α-cristobalite SiO2 (101) with silanol number α_OH = 4.9 nm⁻² (single silanols), C atom (in C7H14HfN3; bonded to H, 2 C and Hf; one of 5 alike) of the adsorbed product of the step O-Hf(C5H5)(NMe2)2* + N2H4 → O-Hf(C5H5)(NMe2)(NHNH2)* + HNMe2 (earlier: HfCp(NMe2)3 binds at O-H and loses NMe2 as HNMe2), coverage 0.61 per nm²; r2SCAN ΔSCF on r2SCAN+rVV10 geometries (remark: its lab check passed, but had no case like this; the product may have lower forms); BE(C 1s) relative to E_vac of the surface prior to adsorption (single-line experimental calibration) 290.52 eV
atomic H adsorbed on Si-terminated TaSi2(10-12) precovered with 11.8 Si per nm², 1.53 nm² cell; r2SCAN+rVV10//rev-vdW-DF2 (remark: the same calculation in rev-vdW-DF2 missed its lab check on clean surfaces); formation energy relative to H2(g) -0.69 eV; E_ads − E_ads(clean surface), positive if weaker -0.23 eV
fivefold site on the (100) surface of ScF3, ligand transfer F* + Sn(acac)2 → acac* + SnF(acac), which hands acac to a top Sc atom (originally bonded to 5 F), 1.62 nm² cell; r2SCAN+rVV10 (remark: not checked against measurements; the product has a lower form); ΔE (separated reactants → separated products) 0.18 eV; desorption energy of the volatile product 2.07 eV
Ta-substituted β-Ga2O3 (C2/m, Ta on Ga sites, Ta/(Ta+Ga) = 4.17 at.%, 1.6×10²¹ cm⁻³), periodic array of neutral dopants, site beside 6 O, at the undoped r2SCAN lattice, site symmetry m, no spin-orbit coupling; LAK on r2SCAN geometries (remark: the same calculation in HSE06 missed its lab check); rigid-band blue shift of the absorption edge of the undoped host at the same electron density 1.350 eV; electron effective mass from the plasma frequency (undoped host, rigid bands, same n) 0.483 m_e; unscreened plasmon energy of the undoped host at matched electron density in the rigid-band approximation (RBA) 2.13 eV